wurtzite SiGe [P63mc], (10-10) surface, 13.6 Å film, hydrogen-capped by PBE => EA 3.63 eV
Ga₈Se₅S₃ [P3m1], neutral Se on the S site (Se_S) (site 1 of 3), 48-atom cell by r2SCAN+D3(BJ) => average outward movement of the atoms coordinating the defect site 0.059 Å, maximum atomic displacement in the host lattice 0.061 Å